First-principles data

bixbyite diindium trioxide (Ia-3), Br incorporated on the O sublattice, charge +2, spin 1/2, about C1 symmetry, nucleus: In with 6 O at 2.08 to 2.30 Å, 2.3 Å from the atom with the most spin / PBEsol on HSE06 geometries (remark: the isotropic part lacks core polarization) / A_iso(¹¹⁵In) -130 MHz / ¹¹⁵In anisotropic HF coupling A_aniso (A∥ = A_iso + 2A_aniso) 5.66 MHz